Simulation summary

At the r2SCAN level, CuGaSeS (I212121) (1 + 1 superlattice) shows an electron effective mass of 0.11 electron masses. At the r2SCAN level, TiNbRu$_{2}$ (P4/mmm, No. 123) shows a density of states within about 0.4 eV of the Fermi level of 0.642 states/eV per atom. According to PBEsol, ScTlS$_{2}$ (R$\bar{3}$m, No. 166) has an electron effective mass of 0.88 electron masses. According to HSE06, a 2D sheet of GeSb$_{2}$S$_{4}$ has a calculated smallest direct gap of 0.663 eV. At the PBE+D3(BJ) level, a 2D sheet of InGaSeTe shows a formation energy of -0.32 eV per atom. At the r2SCAN+D3(BJ) level, SrCaH$_{4}$ (P4/mmm, No. 123) (periodic 1/1 multilayer) shows a formation energy of -0.65 eV per atom. According to PBE, Hf$_{2}$ZrTiO$_{8}$ (P$\bar{4}$m2, No. 115) (periodic 1/1 multilayer) (remark: doubtful) has a hole mass (harmonic mean over directions) of 1.159 m_e. According to r2SCAN, HfScN2 (P4/mmm) (1 + 1 superlattice) has a volume of 11.4 Å³ per atom. At the PBE+D3(BJ) level, MoWS$_{3}$Se (P3m1, No. 156) (periodic 1/1 multilayer) (remark: doubtful) shows a mean electronic relative permittivity of 12.72 and a long-wavelength refractive index (mean over directions) of 3.567. At the PBE+D3(BJ) level, a sheet of Pt2SeTe (two layers, turned 180°, Se over Te) shows a density of states within about 0.2 eV of the Fermi level of 0.452 states/eV per atom and a binding energy of the two layers of 0.686 J/m². According to LDA, a sheet of BiInSeTe2 (two layers, turned 180°, Te over In) has a calculated band gap of 0.20 eV. At the PBE level, γ-TiAl (periodic 1/1 multilayer) shows a resistivity times mean free path, ρλ (along c) of 10.25 10⁻¹⁶ Ω m².